## InGaZnO$_4$ (amorphous, quench rate = 270 K/ps), O atom (bonded to 2 In and 1 Ga; 2.80 Å from the defect) at an O vacancy holding one H (charge +1; as H on metal; the missing O was bonded to 2 In and 1 Ga; nearest metals Ga at 1.9 Å, In at 2.1 Å, In at 2.5 Å, Ga at 3.5 Å and In at 3.5 Å)
LAK on r2SCAN geometries results
remark: such values missed their lab check; a learned potential made the glass
NQCC C_Q for ¹⁷O: 2.56 MHz